Calculated properties

Σ7 (321)[-111] symmetric tilt grain boundary in bcc W, pulled along its normal at 0 K with the lateral lattice held, 60-site bicrystal 5.5 Å across at its narrowest with boundaries 13 Å apart, 520 eV cutoff, strain counted from the clean bicrystal's length / r2SCAN (remark: not fully relaxed) / max. cavity radius r_max (to nearest nucleus, ε = 12%): 2.7 Å / largest lateral slip between neighbouring atoms (at 12% strain): 1.3 Å
(110) surface of silicon with every outermost atom terminated by a single hydrogen atom, etch step (*Si)(*SiH)2SiH + H2O(g) → (*SiH)2SiH(OH) + *SiH (H2O breaking the Si-Si back bond), computational cell spanning 1.25 nm² in the surface plane / r2SCAN+rVV10 / barrier ZPE correction (referenced to the adsorbed initial state): 0.03 eV / transition-state ZPVE relative to that of the separated reactants: 0.05 eV / zero-point contribution to the adsorption energy of the reactant: 0.02 eV / ZPE(product) − ZPE(separated reactants): 0.00 eV
bare TiN(100) slab, recoil ejection of N from the surface, N knocked outward at 0° to the surface normal, no atom higher, 5 N-Ti bonds to the substrate, 0.71 nm² supercell at 0 K / r2SCAN+rVV10 on r2SCAN geometries (remark: not checked against measurements) / frozen-geometry removal energy E_rem of neutral N: 8.49 eV
β-Si3N4(0001) surface with 6.0 NH2 and 6.0 NH groups per nm², C atom (in C10H24MoN3; bonded to 3 H and C; one of 6 alike) of the adsorbed product of the step N-H* + Mo(NtBu)2(NMe2)2 → N-Mo(NtBu)2(NMe2)* + HNMe2, adsorbate coverage of 0.67 per nm² / r2SCAN ΔSCF on r2SCAN+rVV10 geometries (remark: not checked against measurements; the product may have lower forms) / core-level C 1s binding-energy shift (relative to C bonded to 3 H and C in gaseous Mo(NtBu)2(NMe2)2): -0.73 eV / initial-state part of the C 1s shift (relative to C bonded to 3 H and C in gaseous Mo(NtBu)2(NMe2)2): -0.07 eV / final-state (screening) part of the C 1s shift (relative to C bonded to 3 H and C in gaseous Mo(NtBu)2(NMe2)2): -0.66 eV
amorphous In-Zn oxide (In:Zn = 1:3), O atom (neighbours In at 2.05 Å (which has 4 O), Zn at 2.12 Å (4 O), Zn at 2.14 Å (5 O), Zn at 2.19 Å (5 O); 2.74 Å from the defect) at an O vacancy (charge 0; the missing O was bonded to 1 In and 3 Zn; nearest metals In at 1.7 Å, Zn at 1.8 Å, Zn at 1.9 Å, Zn at 2.3 Å and Zn at 3.4 Å) / LAK ΔSCF on r2SCAN geometries (remark: not checked against measurements; a learned potential made the glass) / XPS chemical shift ΔE_b of the O 1s level relative to its mean in the defect-free film: 0.06 eV
binding of the CN⁻ anion to [Zn(H2O)6]²⁺ yielding [Zn(CN)(H2O)5]⁺ + H2O in water, ligand, in any protonation state: cyanide / ωB97M-V/C-PCM//B3LYP-D4 with no outer waters (remark: the same calculation in ωB97M-V/SMD missed its lab check) / log K for binding at 25 °C: 10.5
first transition state in the aqueous cleavage of the Si-O bond of SiH3-OSiH3 (a cluster model of hydrogen silsesquioxane) by water, 3 further explicit waters, in pure water, associative path; at this point: Si-O forms and 2 H transfers / B3LYP-D4/C-PCM / Si–O distance to the leaving group: 1.861 Å / imaginary frequency magnitude: 298 cm-1 / Si-O distance (forming bond): 1.847 Å / angle between the forming bond and the leaving-group bond: 173 °
NiSi2 (Fm-3m), free-standing 0.62 nm thick (111) film, 6 atomic layers, both faces Si-terminated and cut 0.78 Å above the next Ni layer, with 8 F atoms/nm² adsorbed in an ordered layer on the top face, 300 K, current along [10-1] / PBEsol on rescaled r2SCAN geometries (remark: not checked against measurements; for the clean film: a slightly lower magnetic state may exist) / ballistic conductance ratio G/G_clean (same crystallographic direction): 1.05